First-principles data

Rb2AsOF5 (space group I4mm) (+1% biaxial strain in (110), no Poisson relaxation) was studied in HISS, where its computed direct band gap equals 6.508 eV. Pt3HfS3Se5 (space group Pm) was studied in DFT-LDA, where its computed direct band gap equals 0.466 eV. Within AM05, ordered CdS0.5Te0.5 (space group P3m1) is found to have a computed direct band gap of 0.145 eV. LaBi2O4Br (space group P4/mmm) (-0.8% uniaxial strain along [100]) was studied in r2SCAN meta-GGA, where its computed direct band gap equals 2.241 eV. Within r2SCAN meta-GGA, cubic BAs (external pressure of 6 GPa) is found to have a computed direct band gap of 3.483 eV. Experiment gives BAs (F-43m) at ambient pressure a smallest direct gap of 4.12 eV (298 K, ellipsometry). PbZrSrO5 (space group P-1) (at the lattice parameters of CaZrPbO5) was studied in HISS+SOC, where its computed direct band gap equals 3.827 eV. Na2WO4 (space group Fd-3m) was studied in DFT (PBEsol), where its computed direct band gap equals 4.936 eV. Within HSE06 hybrid DFT, MgAl2O4 spinel (space group Fd-3m) (+2% uniaxial strain along [110], other dimensions held) is found to have a computed direct band gap of 6.898 eV. BiHgLiF6 (space group P3) was studied in GW (G₀W₀@HSE06), where its computed direct band gap equals 6.878 eV. ordered GaAs0.25Sb0.75 (space group Pmm2) was studied in HSE06 hybrid DFT, where its computed direct band gap equals 0.688 eV. Experiment gives GaAs0.25Sb0.75 (alloy, F-43m) a band gap of 0.68 eV (polycrystal, 300 K, optical). α-GeTe (space group R3m) (uniaxially strained by +3% along [11-20], zero transverse strain) was studied in DFT (PBEsol), where its computed direct band gap equals 0.529 eV. Within GLLB-SC, AlS (space group Pnnm) is found to have a computed direct band gap of 3.423 eV.